Calculated properties

formula	space group	case	theory	remark	result
an adlayer of acac on Al/Cu-terminated η2-CuAl(001) (axes b < c < a)	-	1.23 nm² cell, acac: acetylacetonate	rev-vdW-DF2	not checked against measurements	integral formation energy per adsorbate at 0.8 nm⁻² coverage, vs. CH4(g), H2O(g) and H2(g) 2.93 eV; integral formation energy per adsorbate at 1.6 nm⁻² coverage, vs. CH4(g), H2O(g) and H2(g) 2.94 eV; integral formation energy per adsorbate at 2.4 nm⁻² coverage, vs. CH4(g), H2O(g) and H2(g) 2.94 eV; integral formation energy per adsorbate at 3.2 nm⁻² coverage, vs. CH4(g), H2O(g) and H2(g) 3.11 eV; integral formation energy per adsorbate at 4.1 nm⁻² coverage, vs. CH4(g), H2O(g) and H2(g) 3.50 eV
the reaction RuCl2(CO)3* + Al* → RuCl(CO)3* + AlCl* on Ru(0001)	-	-	harmonic transition-state theory on r²SCAN+rVV10//rev-vdW-DF2	the same calculation in rev-vdW-DF2 missed its lab check on barriers; a ligand is bound by another atom than usual	log₁₀(k_−1/s⁻¹), reverse step, per site with θ = 1 for each reacting adsorbate, T = 300 °C 0.7
bare, distorted (100) surface of cubic TaN	-	surface N atom (bonded to 2 Ta, and to C of the adsorbate; 0.8 Å above the adsorbate-free surface's top heavy atom) beside reacted CF (split into C (on N and Ta) and F (on Ta)), coverage 0.65 per nm²	PBEsol ΔSCF on r²SCAN+rVV10 geometries	its lab check passed, but had no case like this; the thin slab distorts; the surface is metastable, as it has a lower form; the slab is probably too thin, so it may be 0.4 eV off; other products may be lower	N 1s core-level binding energy (CLBE, Fermi-level reference, aligned to one measured peak) 397.48 eV; N 1s chemical shift referenced to the substrate's own N 1s line -1.16 eV
amorphous In-Ga-Zn oxide (In:Ga:Zn = 1:1:2)	-	O atom (bonded to 3 In; 3.25 Å from the defect) at interstitial H (charge +1; as a hydroxyl; nearest metals Zn at 2.4 Å, Zn at 2.4 Å, Zn at 2.5 Å, In at 2.7 Å and Zn at 2.8 Å)	LAK on r²SCAN geometries	such values missed their lab check; a learned potential made the glass; includes a lasting rearrangement of the glass	C_Q (e²qQ/h) of ¹⁷O 5.74 MHz
ZnO(10-10) (wurtzite, clean surface)	-	F atom (in F5Mo; bonded to Mo; F-Mo 1.83 Å) of reacted MoF6 (split into F5MoO (with O from the slab, on Zn) and F (on Zn)), coverage 0.75 per nm²	r²SCAN ΔSCF on r²SCAN+rVV10 geometries	not checked against measurements; other products may be lower	initial-state contribution to the F 1s core-level shift relative to F bonded to Mo in gas-phase MoF6 -1.19 eV
am-Ta2O5 with a surface OH concentration of 4.7 per nm²	-	N atom (in C4H12HfN2; bonded to 2 C and Hf; one of 2 alike) of the adsorbed product of the step O-H* + O-Hf(NMe2)3* → (O)2Hf(NMe2)2* + HNMe2 (earlier: Hf(NMe2)4 binds at O-H and loses NMe2 as HNMe2), coverage 0.79 per nm²	PBEsol ΔSCF on r²SCAN+rVV10 geometries	not checked against measurements; one small patch, and a learned potential made the glass; the surface is metastable, as it has a lower form; the product may have lower forms	N 1s BE shift from N attached to 2 C and one Hf in TDMAHf vapor -0.39 eV
YAl3N4	Cm	point defect Li(Al), an ordered alloy, on the 2a site with 4 N neighbours at a mean 1.95 Å	HSE	this charge state isn't settled	r_min(Li–N), charge state q = +2 1.95 Å; off-center distance of the Li dopant, charge state +2 0.77 Å; r_min(Li–N), charge state q = +1 2.01 Å; off-center distance of the Li dopant, charge state +1 0.55 Å; r_min(Li–N), charge state q = 0 1.95 Å; off-center distance of the Li dopant, charge state 0 0.47 Å
non-crystalline In–Ga–Zn oxide with [In]:[Ga]:[Zn] = 2:3:1	-	H atom (neighbours Ga at 1.58 Å (which has 3 O); nearest O at 2.50 and 2.62 Å) at an O vacancy with one H 6.0 Å away (charge -1; as H on metal; the missing O was bonded to 1 In and 2 Ga; the metals nearest to the vacant site are In at 2.0 Å, Zn at 2.3 Å, Ga at 2.5 Å, Ga at 3.0 Å and In at 3.1 Å)	r²SCAN	such values missed their lab check, which had only other elements; a learned potential made the glass; it may ionize in a larger cell; metals trap two of the electrons, and in HSE06 such forms are almost never as stable as charge +1	²H NMR quadrupolar coupling parameter C_Q 0.068 MHz; EFG tensor asymmetry 0.18
amorphous In-Ga oxide (In:Ga = 1:2)	-	Ga atom (bonded to 5 O; 3.26 Å from the defect) at an O vacancy holding one H (charge +1; as H on metal; the missing O was bonded to 1 In and 2 Ga; nearest metals Ga at 1.8 Å, Ga at 1.9 Å, In at 2.1 Å, Ga at 3.0 Å and Ga at 3.3 Å)	HSE06 on r²SCAN geometries	such values missed their lab check; a learned potential made the glass	⁷¹Ga quadrupole coupling C_Q (eQV_zz/h) 11.8 MHz
Ni2Si	Pnma	Cl hopping between interstitial positions, in the fastest direction, along [010], under 1 bar of Cl2, as if the solution stayed dilute and no compound formed	PBEsol + harmonic transition-state theory on rescaled r²SCAN geometries and vibrations	not checked against measurements; the small cell strains the interstitial, raising its energy; the small cell strains the saddle, raising its energy; an unconverged hop may be higher	base-10 logarithm of the permeability in atoms per meter per second at 100 °C -68.0; base-10 logarithm of the permeability in atoms per meter per second at 400 °C -29.9; base-10 logarithm of the permeability in atoms per meter per second at 800 °C -12.2
near-interface Si dangling bond backed by three O, SiO2 on Si0.75Ge0.25(110) strained to Si	-	4.3 Å into the amorphous SiO2 from interface 2, total charge 0, reaction: Si-Cl + H2O → Si-OH + HCl	HISS	one path at one site in one model; an end point may not be fully relaxed; the path dips below its start; not checked against measurements	forward activation energy 1.01 eV; reaction energy 0.45 eV
AlHMe2 adsorbed on Si(111), with one H on each top Si atom	-	coverage 0.87 per nm², intact	HSE06-D3//r²SCAN+rVV10	not checked against measurements; counts from the monomer, though the vapour can be largely dimers	binding energy to the surface (negative if bound) -0.59 eV